With r²SCAN+rVV10, we obtain for dicarbonyl(methylcyclopentadienyl)(nitrosyl)molybdenum adsorbed on pristine Cu(111) (0.88 nm² supercell) a molecular adsorption energy (negative if bound) of -1.28 eV.